Computed values

Task: estimate the r2SCAN+U result for MgCoF6 (R-3).
Answer: E_f -2.53 eV per atom

Task: estimate the r2SCAN result for Gd2Si2O7 (C2/m) (at 600 K).
Answer: wavenumber below which modes carry 50% of the heat in a polycrystal with 100 nm grains 77 cm-1 and wavenumber below which modes carry 90% of the heat in a polycrystal with 100 nm grains 450 cm-1

Q: What does r2SCAN give for GdTiGe (I4/mmm)?
A: The maximum phonon wavenumber is 263 cm-1, the arithmetic mean of the phonon frequencies is 153 cm-1, the Debye temp. (from avg. phonon frequency) is 294 K, the maximum phonon gap width Δω_max is 0 cm-1, the ZPVE is 28.5 meV/atom and the specific heat at constant volume at 298 K is 0.256 J/(g K).

Q: What does r2SCAN+U give for V2Si4O11 (P-1)?
A: The average phonon frequency of the V atoms is 268 cm-1, the average phonon frequency of the Si atoms is 597 cm-1 and the average phonon frequency of the O atoms is 524 cm-1.

Q: What does r2SCAN+U give for Ni2PdO4 (Cmmm) (at 300 K)?
A: The median vg of heat-carrying phonons along the κ_max direction is 2.9 km s⁻¹ and the median τ of heat-carrying phonons along the κ_max direction is 8.5 ps.

Task: estimate the r2SCAN result for Zr2Pd2GaSb (I-42d).
Answer: highest longitudinal-optic (LO) polar mode frequency 230 cm-1

Task: estimate the r2SCAN+rVV10 result for Ba3Bi2 (P-3m1).
Answer: specific heat at constant volume at 298 K 0.149 J/(g K)

Task: estimate the r2SCAN result for AgInSnS4 (Imma).
Answer: one-dimensional root-mean-square displacement of sulfur at 0 K 5.0 pm, one-dimensional root-mean-square displacement of sulfur at room temperature 9.4 pm, one-dimensional root-mean-square displacement of silver at 0 K 4.9 pm, one-dimensional root-mean-square displacement of silver at room temperature 13.5 pm, one-dimensional root-mean-square displacement of indium at 0 K 4.1 pm and one-dimensional root-mean-square displacement of indium at room temperature 10.5 pm

Q: What does HSE06 give for AgFeV2O7 (P-1)?
A: The electronic dielectric constant is 4.68, the index of refraction (n) is 2.16, the birefringence is 0.082, the reflectivity below the band gap is 0.135 and the electronic contribution to the polarizability is 18.6 Å³ per formula unit.

Q: What does r2SCAN + SOC give for p-type conduction in alpha-NaFeO2-type SrHfN2 (remark: The undoped crystal's own electrons and holes change the coefficient by 10 μV/K or more up to 10¹⁸ per cm³ at 600 K and up to 10¹⁹ at 900 K, and the second set's often at heavier doping and lower temperature too. Those values, of which some even have their sign reversed, hang on the gap, and on giving electrons and holes the same relaxation time. r2SCAN usually makes a gap too narrow. HSE06 gives these bands a gap of 1.13 eV)?
A: The S (600 K, doping 1e+18 cm⁻³) is 501 μV K⁻¹, the S (600 K, doping 1e+19 cm⁻³) is 367 μV K⁻¹, the S (600 K, doping 1e+20 cm⁻³) is 197 μV K⁻¹ and the S (600 K, doping 1e+21 cm⁻³) is 98 μV K⁻¹.

Task: estimate the HSE06 + SOC result for CB electrons in KBS2 (R-3c).
Answer: maximum PF/τ at room temperature 15 ×10¹⁰ W/(m K² s), maximum PF/τ at 600 K 18 ×10¹⁰ W/(m K² s) and maximum PF/τ at 900 K 18 ×10¹⁰ W/(m K² s)

Q: What does r2SCAN + SOC give for p-type conduction in Sr3Sc2O6 (I4/mmm)?
A: The S (900 K, doping 1e+18 cm⁻³) is 701 μV K⁻¹, the S (900 K, doping 1e+19 cm⁻³) is 503 μV K⁻¹, the S (900 K, doping 1e+20 cm⁻³) is 308 μV K⁻¹ and the S (900 K, doping 1e+21 cm⁻³) is 142 μV K⁻¹.

Q: What does r2SCAN give for Fe7Co (Im-3m)?
A: The Raman scattering efficiency S of the strongest mode is 0 ×10⁻⁹ per cm per sr and the total Raman efficiency S_tot is 0 ×10⁻⁹ per cm per sr.

Task: estimate the r2SCAN result for LuY7O12 (I2_12_12_1).
Answer: frequency ω of the strongest infrared-active mode 365 cm-1, intensity of the strongest IR band 2113 km/mol, total IR intensity 16542 km/mol and highest longitudinal-optic (LO) polar mode frequency 622 cm-1

Task: estimate the HSE06 + SOC result for Sb2AsSe2 (C2/m).
Answer: Seebeck coefficient at zero doping and T = 300 K -185 μV K⁻¹, Seebeck coefficient at zero doping and T = 600 K -122 μV K⁻¹ and Seebeck coefficient at zero doping and T = 900 K -101 μV K⁻¹

Q: What does r2SCAN give for CaTi(PO4)2 (C2/m)?
A: The electronic dielectric constant is 3.44, the index of refraction (n) is 1.85, the birefringence is 0.104, the reflectivity below the band gap is 0.090, the electronic contribution to the polarizability is 15.7 Å³ per formula unit and the highest longitudinal-optic (LO) polar mode frequency is 1219 cm-1.